formula, symmetry, method, remark, heat of formation [eV per atom]
VIrPd, P6_3/mmc, mBEEF, -, -0.25
BaPbW2O8, I-4m2, DFT (PBEsol), -, -2.28
TiNbCr4, F-43m, TPSS, doubtful: it includes the strain energy of another functional's geometry, -0.07
CaTi2Ir2, I4/mmm, DFT (r2SCAN), -, -0.80
BeZnGe2As4, I-4, DFT (r2SCAN), -, -0.23
Au6Cu, P4/mmm, SOGGA, -, 0.09
Hf4AgN2S, P-6m2, DFT (r2SCAN), -, -1.30
B3PN2, Cmcm, RPA@r2SCAN, -, -0.61
W3B2, P4/mbm, DFT (r2SCAN), -, -0.28
Y3NiAl3Ge2, P-62m, PET-OMat-S (machine-learned potential), -, -0.78
Ga3Al2Sb5, C2, PET-OMat-S (machine-learned potential), -, -0.14
WAl, Fd-3m, r2SCAN+D3(BJ)-ATM, -, -0.07
CdTi4SnC2, P-6m2, rev-vdW-DF2, doubtful: it includes the strain energy of another functional's geometry, -0.71
GeInF5, C2/c, DFT (PBEsol), doubtful: it relaxed to a cell whose proportions differ from the given one's by over 8%, -2.29
Ti3WNi2, P4/mmm, DFT (r2SCAN), -, -0.23
Sc2SbSe, P4/mmm, TM, -, -1.31
Ta4GaZnC2, P-6m2, r2SCAN+D3(BJ)-ATM+SOC, -, -0.54
CsRbCd2As2, P4mm, r2SCAN+rVV10, doubtful: it includes the strain energy of another functional's geometry, -0.54
La3YC8, Immm, MACE-MPA-0 (machine-learned potential), -, -0.24
Ag2Pd2AuSn, P1, hybrid DFT (HSE06), -, -0.29
Y6Co4NiPd, I4/mmm, DFT (PBEsol), -, -0.27
Pt2IrCu3, P4/mmm, r2SCAN+D3(BJ), -, 0.00
MgZnZr2Rh2, Imma, MACE-MPA-0 (machine-learned potential), -, -0.53
KBeP, P6_3/mmc, DFT-LDA, doubtful: it includes the strain energy of another functional's geometry, -0.46
SnFe3Ge2, P6/mmm, DFT (PBEsol), -, -0.15
Ir2CoAl3, P4/mmm, DFT-LDA, -, -0.88
Sn7Ge4Si, P3m1, hybrid DFT (HSE06), doubtful: it includes the strain energy of another functional's geometry, 0.10
GaAl2N2As, Cm, DFT (PBEsol), -, -0.68
KTlAu4Nb2S8, Pm, hybrid DFT (HSE06), -, -0.64
AuInTe2, I-42d, PET-MAD-S 1.6+D3(BJ) (machine-learned potential), -, -0.26
Al2PAs, Pmc2_1, DFT (r2SCAN), -, -0.68
Sc2SbS, R-3m, SOGGA, -, -1.43